Computed values

intermetallic YPd7 (Fm-3m), La substitutional on Y, 1 of 4 replaced | r²SCAN | density of states within about 0.4 eV of the Fermi energy 1.024 states/eV per atom
fluorite-type AmO2, neutral O vacancy, simulation box of 24 atoms | PBEsol+U (remark: doubtful) | density of states within about 0.4 eV of the Fermi energy 0.483 states/eV per atom | spin polarisation in the vicinity of the Fermi level 99.99 %
TeAsCl (P63mc) | PET-OMat-S+D3(BJ) (machine-learned potential) | atomic volume 26.4 A^3/atom
Pd3Au8 (C2/m), (001) surface, 9.9 Å film | r²SCAN+D3(BJ) | density of states within about 0.2 eV of the Fermi energy 0.301 states/eV per atom